compound & space group & case & method & remark & electron affinity χ [eV] & expt. \\
\hline
Mo3Se5S & - & sheet & PBE & doubtful & 4.02 & - \\
(110) rutile GeO2 surface & P42/mnm & 12.7 Å film & LDA & - & 6.96 & - \\
delta-GaSe & P63mc & isolated sheet, 3 layers & LDA & - & 4.33 & GaSe (phase not stated): electron affinity 3.35 eV \\
(010) BiSb3SeTe5 surface & Cm & 8.5 Å film & revPBE & - & 3.95 & - \\